Simulation summary

## CaMg$_2$CdTe$_3$Se (Immm, #71)
rMS-RPBEl results
average electron effective mass: 0.25 m0

## TaNbRu$_5$Co (P4/mmm, #123), point defect V$_{\mathrm{Ru}}^{0}$ (next to 4 Nb and 8 Ru), 32-site supercell
LDA results
density of states N(E) averaged over approximately E$_F$ ± 0.4 eV: 1.123 states/eV per atom

## FeCo$_3$Ni (R3m, #160), point defect Cr$_{\mathrm{Fe}}$, substitution level 1/7
PBEsol results
remark: doubtful
a: 2.455 Å
c-axis length: 30.19 Å
⟨d⟩ from the doped site to its 12 NNs: 2.463 Å
volume change per atom: -0.342 %

## Ti$_3$Fe$_5$RuSi$_2$Ge (Cm, #8)
BEEF-vdW results
cell volume per atom: 12 Å^3/atom

## Tl2Se3 (P-1)
DD-RSH-CAM results
calculated largest energy gap near the Fermi level: 0.865 eV
calculated ε(lowest unoccupied) − ε(highest occupied): 0.865 eV

## Ca$_2$ZnGa$_7$ (P-4m2, #115), point defect Zn$_{\mathrm{Ga}}^{0}$ (site 1 of 5), 30-site supercell
r2SCAN+SOC results
density of states N(E) averaged over approximately E$_F$ ± 0.4 eV: 0.236 states/eV per atom

## ordered Mg$_{0.25}$Zn$_{0.75}$S (0 1 0) (Cm, #8), 9.6 Å thick film
HISS results
VBM depth below vacuum: 7.3 eV

## Ba2CaWO6 (C2/m), (010) surface, 5.9 Å film
PBEsol results
specific surface energy: 0.9 J/m²